{"formula": "3-atom gold nucleus on the clean GaN(10-10) surface", "case": "lowest heaped or upright form", "xc": "r2SCAN+rVV10", "shortest Au-Au distance within the cluster [Å]": 2.55, "shortest distance to a surface N atom [Å]": 2.18, "net Bader charge on the cluster [e]": -0.24, "net Hirshfeld spin moment on the cluster [μB]": 0.7, "adhesion energy against the free cluster frozen in this shape (positive if bound) [eV]": 4.30}
{"formula": "Au_3 cluster on the clean Ti-terminated TiN(111) surface", "case": "lowest heaped or upright form", "xc": "DFT-PBEsol", "remark": "the program warned about an electronic state; the slab's magnetism may be an artefact", "shortest Au-Au distance within the cluster [Å]": 2.64, "shortest distance to a surface Ti atom [Å]": 2.66, "net Bader charge on the cluster [e]": -1.83, "net Hirshfeld spin moment on the cluster [μB]": 0.2, "adhesion energy against the free cluster frozen in this shape (positive if bound) [eV]": 7.84}
{"formula": "a 6-atom Au cluster on Mo(110)", "case": "lowest heaped or upright form", "xc": "r2SCAN+rVV10", "shortest Au-Au distance within the cluster [Å]": 2.68, "shortest distance to a surface Mo atom [Å]": 2.67, "net Bader charge on the cluster [e]": -2.54, "net Hirshfeld spin moment on the cluster [μB]": 0.0, "adhesion energy against the free cluster frozen in this shape (positive if bound) [eV]": 14.51}